Computed values

Crystal; Case; Functional; Remark; Shortest bond length Si-N [Å]; Longest bond length Si-N [Å]; Bond length Si-Cl (to the adsorbate) [Å]
bare β-Si3N4(10-10); "surface Si atom (bonded to 3 N, and to Cl of the adsorbate; 0.2 Å above the adsorbate-free surface's top heavy atom) beside intact adsorbed SiCl4, coverage 0.76 per nm²"; r2SCAN+rVV10; at best metastable, as a reacted form is lower; 1.65; 1.67; 2.39